CsKPb2Cl6 (P4/mmm) by GGA-PBEsol => theoretical energy gap 1.84 eV
ordered Al0.5In0.5GaS3 (R3) by SevenNet-l3i5+D3(BJ) (machine-learned potential) => volume 18.9 A^3/atom
Fe2Co2PtNi (P4mm), (001) in-plane biaxial strain of +2.4% by GGA-PBE => density of states within about 0.2 eV of the Fermi energy 0.709 states/eV per atom, DOS spin polarization near EF -60.39 %, largest local spin magnetic moment μ_spin 2.814 Bohr magnetons, strain energy per atom 6.689 meV atom⁻¹, average in-plane stress (σxx + σyy)/2 (tensile > 0) 3.858 GPa
vacancy-ordered double perovskite K2PtBr6 (Fm-3m), at 2 GPa by GGA-PBEsol (remark: doubtful) => hole eff. mass (directional harmonic avg.) 0.905 m0